Simulation summary

* a shorted capacitor of polar (Pca21) Hf0.5Zr0.5O2 (001) between O-ended IrO2(100) electrodes, 8 cation planes thick, ordered alloy, rutile IrO2 strained to fit the film, abrupt single-domain model, polarization counted from cubic fluorite, with 1/2 O added for each outermost cation at its top interface, polarized toward the top interface, reached by spontaneous reversal from the opposite polarity, at the interface that the polarization points toward: r2SCAN+rVV10 (remark: not checked against measurements; the film reconstructed here) number of film–electrode O–O contacts per unit area 2.5 per nm², nearest film oxygen to electrode oxygen distance 1.49 Å, mean O–O contact length across the film/electrode interface 1.49 Å, interfacial O–Ir contact density (O in the film, Ir in the electrode) 7.6 per nm², shortest contact distance between film O and electrode Ir atoms 1.88 Å, average O–Ir contact length (O in the film, Ir in the electrode) 1.99 Å